According to PBEsol on r²SCAN+rVV10 geometries, a short-circuited Mo(110)/Hf0.5Zr0.5O2(001)/Mo(110) capacitor with a polar Pca2_1 film (8 cation planes thick, ordered alloy, at -1% biaxial strain, bcc Mo strained to fit the film, abrupt single-domain model, polarization counted from cubic fluorite) (remark: not checked against measurements) has an out-of-plane electric field Ez inside the film (negative if antiparallel to P) of 1.0 MV/cm.